r2SCAN meta-GGA run on Cr2Fe5Pd3 in P2/m, #10, shear strain of +1.12% between the [001] and [010] directions (remark: doubtful: the cells may be in different spin or electronic states, so their differences needn't come from the stated change) finished: electronic density of states near the Fermi level (within about 0.2 eV) = 0.796 states/eV per atom, spin polarisation in the vicinity of the Fermi level = -1.33 %, max. atomic spin moment ms = 3.192 Bohr magnetons, elastic strain energy = 139.7 meV per atom